Calculated properties

ordered Mg0.2Cd0.8S in I-4, tetragonal / r²SCAN's bands fitted to HSE06's (with spin-orbit coupling) / Eg of the adopted band structure in HSE06 with spin-orbit interaction: 2.57 eV
CdZnGe2P4 in I-4, tetragonal / r²SCAN's bands fitted to HSE06's (with spin-orbit coupling) / Eg of the adopted band structure in HSE06 with spin-orbit interaction: 1.85 eV